{"compound": "InMgS4Y", "space_group": "Imma, No. 74", "system": "vacancy on the S sublattice, 8h site at (0, 0.02, 0.25)", "method": "HSE", "remark": "further charges may be stable", "ε(2+/0) − Ev [eV]": 1.53, "Ec − ε(2+/0) [eV]": 0.19}
{"compound": "BiInS2Te", "space_group": "P21/m, No. 11", "system": "vacancy on the In sublattice", "method": "HSE", "remark": "further charges may be stable", "ε(3+/+) − Ev [eV]": 0.45, "Ec − ε(3+/+) [eV]": 1.16, "ε(+/-) − Ev [eV]": 0.84, "Ec − ε(+/-) [eV]": 0.77, "ε(-/3-) − Ev [eV]": 1.18, "Ec − ε(-/3-) [eV]": 0.43}
{"compound": "LaAs2", "space_group": "Cc", "system": "Se on As's site, site 4a at 0.2 0.38 0.1", "method": "HSE", "remark": "further charges may be stable", "ε(+/0) − Ev [eV]": 1.04, "Ec − ε(+/0) [eV]": 0.01}
{"compound": "Ge2O6Zr", "space_group": "C2/c, No. 15", "system": "Al at the Zr position", "method": "DD-RSH-CAM", "ε(+/0) − Ev [eV]": 2.59, "Ec − ε(+/0) [eV]": 5.61, "ε(0/-) − Ev [eV]": 2.93, "Ec − ε(0/-) [eV]": 5.26}